Simulation summary

| Compound | Space group | Theory | Result | experimental value |
|---|---|---|---|---|
| TaW<sub>5</sub>O<sub>18</sub>(NO<sub>2</sub>) | No. 8 | r2SCAN+U | density 6.52 g/cm³; energy relative to competing phases 24 meV per atom | - |
| CrFe<sub>3</sub>Si<sub>4</sub> | No. 146 | r2SCAN | density 6.11 g/cm³; energy relative to competing phases 22 meV per atom; atomisation energy per atom 4.76 eV/atom; Fermi-level density of states 0.16 per eV per atom | - |
| ZnBe<sub>26</sub>O<sub>27</sub> | No. 216 | r2SCAN | density 3.21 g/cm³; energy relative to competing phases 30 meV per atom; atomisation energy per atom 6.18 eV/atom | - |
| lanthanum carbide | No. 71 | rev-vdW-DF2 | density 5.59 g/cm³; energy relative to competing phases -37 meV per atom; Fermi-level density of states 0.35 per eV per atom | LaC2 (CaC2 type, I4/mmm): density 5290 kg/m³ |